Simulation summary

A surface Si atom (bonded to 3 Si, and to O of the adsorbate; 0.8 Å below the adsorbate-free surface's top heavy atom) beside reacted MoO2Cl2 (split into Cl2MoO (on H and Si) and O (on Si)) on H-terminated Si(111) (one H per top-layer Si atom) (areal coverage of 0.87 per square nanometer) was studied in HSE06 ΔSCF on r²SCAN+rVV10 geometries (remark: its lab check passed, but had no case like this; other products may be lower), where its binding energy Eb of the silicon 2p3/2 level with respect to the vacuum level of the surface without adsorbates (calibrated to one measured line) equals 104.94 eV and its EB(Si 2p3/2) − EB(substrate Si 2p3/2) equals 0.88 eV. Within r²SCAN ΔSCF on r²SCAN+rVV10 geometries, a surface Si atom (bonded to 4 O, and to F of the adsorbate; 1.5 Å below the adsorbate-free surface's top heavy atom) beside intact adsorbed XeF2 on dehydrated a-SiO2 (strained, exposed Si sites, 1.4 free OH nm⁻²) (areal coverage of 0.69 per square nanometer) (remark: its lab check passed, but had no case like this; one small patch, and a learned potential made the glass; the surface is metastable, as it has a lower form; at best metastable, as a reacted form is lower) is found to have a binding energy Eb of the silicon 2p3/2 level with respect to the vacuum level of the surface without adsorbates (calibrated to one measured line) of 109.64 eV, an EB(Si 2p3/2) − EB(substrate Si 2p3/2) of 0.83 eV, an initial-state contribution to the Si 2p3/2 core-level shift relative to the substrate peak of 1.00 eV and a Si 2p3/2 final-state shift vs. the substrate line of -0.17 eV.